Formula  Symmetry  Case  Theory  Remark  Specific surface energy [J m⁻²]
orthorhombic TiNbSi4(010)  Amm2  3.5 Å thick layer  r²SCAN  -  2.12
trigonal ScCuS2(11-20)  P3m1  3.8 Å thick layer  SevenNet-0+D3(BJ) (machine-learned potential)  -  0.79
rhombohedral AgAl(10-11)  R-3m  10.2 Å thick layer  r²SCAN  doubtful: it includes the strain energy of another functional's geometry  0.91
zinc-blende BP  F-43m  (110) surface, 8.0 Å film  LAK  doubtful: it includes the strain energy of another functional's geometry  2.10
orthorhombic WMoC(010)  P21212  10.5 Å thick layer  vdW-DF-cx  doubtful: it includes the strain energy of another functional's geometry  3.92
monoclinic InSn(010)  C2/m  11.5 Å thick layer  PET-OMat-S (machine-learned potential)  -  0.36
trigonal Zn2SeTe(11-20)  P3m1  6.2 Å thick layer  GGA-PBEsol  -  0.31
CSi3  P3m1  (11-20) surface, 5.1 Å film  MEAM (force field)  -  1.91
trigonal Ru2Ni(11-20)  P-3m1  5.3 Å thick layer  MACE-MPA-0 (machine-learned potential)  -  2.51
B2NP  R3m  (11-20) surface, 8.7 Å film  r²SCAN  -  0.46
trigonal stannic oxide(0001)  P3221  8.5 Å thick layer  DFT-LDA  -  0.85
FeTeS  Pmn21  (100) surface, 7.2 Å film  GGA-PBEsol  doubtful  1.13
Fe2P-type Pt2Ge(10-10)  -  11.8 Å thick layer  r²SCAN  doubtful: it includes the strain energy of another functional's geometry  1.43
Na2CoGaO4  C2/m  (010) surface, 7.3 Å film  GGA-PBEsol  -  1.57
rhombohedral iron palladium(11-20)  R-3m  4.0 Å thick layer  GGA-PBEsol  -  2.06
trigonal Zn2STe(11-20)  P3m1  4.0 Å thick layer  PBEsol+D3(BJ)  doubtful: it includes the strain energy of another functional's geometry  0.46